Simulation summary

bare Cu(111), reaction HfCl4 → HfCl3* + Cl* at a full inhibitor layer of butanethiol (bound by BuSH → C4H9S* + ½ H2; 6.1 per nm²), 1.48 nm² cell by r2SCAN+rVV10 (remark: an inhibitor lifts off the surface, over an unknown barrier; includes a rearrangement of the surface; the inhibitors move aside, over an unknown barrier) => Bader atomic charge of the Cu atom taking part in the reaction, at the transition state 0.03 e, Bader atomic charge of the Hf atom taking part in the reaction, at the transition state 2.30 e, Bader atomic charge of the Cl atom taking part in the reaction, at the transition state -0.61 e